Computed values

Formula	Symmetry	Case	experiment	Theory	Remark	Result
TlGaSeTe	P6̄m2, hexagonal	-	-	B3LYP	-	theoretical direct gap Eg,dir 0.369 eV
Ba₂SbVN₄	P4mm, tetragonal	-	-	r2SCAN	-	density of states within about 0.2 eV of the Fermi energy 0.248 states/eV per atom
Ta₂V₂Cr₇FeMo₄	I4̄2m, tetragonal	-	-	PBEsol	-	formation energy 0.05 eV/atom
Ru7Si2O12	C2/c	-	-	PBEsol	-	atomic volume 10.3 Å³/atom
Ti-Nb-Ni-Al compound TiNbNi₂Al₄	Pmm2, orthorhombic	-	-	PET-OMat-S (machine-learned potential)	without LO-TO splitting	maximum zone-center phonon frequency (no LO-TO splitting) 379 1/cm
SiTe2	I-42d	at 6 GPa	SiTe2 (phase not stated) at ambient pressure: density = 4.39 g/cm³	HSE06	-	a-axis length 5.587 Å; c-axis length 10.55 Å; density 5.710 g cm⁻³; ⟨dNN⟩ 2.483 Å; Te-site bond length averaged over the 2 nearest neighbours 2.483 Å
CrAsS₄	C2/m, monoclinic	initial structure: C2	-	r2SCAN	-	total magnetic moment per atom 0.50 Bohr magnetons per atom
NaGeSb	P63mc	-	-	PET-OMAD-S (machine-learned potential)	-	arithmetic mean of the Voigt and Reuss shear moduli 16.33 GPa; VRH Young's modulus 41.04 GPa; C11 59.66 GPa; C12 13.41 GPa; C13 16.80 GPa; C33 42.07 GPa